Calculated properties

## rutile SnO2 (space group P42/mnm), N on O's site, neutral, 1 unpaired electron
HSE06 results
smallest eigenvalue of the on-site force-constant matrix of N: 6.0 eV/Å²
middle eigenvalue of the on-site force-constant matrix of N: 16.6 eV/Å²
on-site force constant of N along the stiffest direction: 26.4 eV/Å²

## monoclinic HfO2, N(O) defect, three-coordinate oxygen site, defect charge -1
HSE06 results
smallest eigenvalue of the on-site force-constant matrix of N: 5.2 eV/Å²
middle eigenvalue of the on-site force-constant matrix of N: 21.3 eV/Å²
on-site force constant of N along the stiffest direction: 38.0 eV/Å²